According to rev-vdW-DF2, the elementary step CH3CH2OH* ⟶ CH3CHOH* + H* on a Ru(0001) surface precovered with 1,5-cyclooctadiene at 1.3 nm⁻² (1.59 nm² cell, cod: 1,5-cyclooctadiene) (remark: this method missed its lab check on clean surfaces' barriers; it binds differently on the clean surface; the clean surface's cell may differ in width) has a change in transition-state energy from the clean surface, with both energies relative to the gas of 0.28 eV.
According to RPBE//rev-vdW-DF2, the reaction of adsorbed NH3 with adsorbed F to give adsorbed NH2 and adsorbed HF on Mo(321) pre-covered with 10.8 F atoms per nm² (1.11 nm² cell) (remark: it binds differently on the clean surface) has a change in transition-state energy from the clean surface, with both energies relative to the gas of 1.80 eV.